| Crystal | Symmetry | Case | Method | Remark | Result |
|---|---|---|---|---|---|
| Sm6Fe2Ga | #71 | - | r2SCAN meta-GGA | - | shear modulus G 22 GPa; modulus of elasticity 57 GPa |
| Y2Zr2O7 | #1 | (1 0 -1) face | r2SCAN meta-GGA | - | surface energy σ 1.27 J m-2 |
| Sr3YFe4Sn12 | Pm-3n | - | r2SCAN meta-GGA | - | volume 23.9 Å³ per atom |
| K5Ag4TbCu4F32 | #75 | (1 2 0) face | r2SCAN meta-GGA | perhaps lowered by a distortion | surface energy σ 0.35 J m-2 |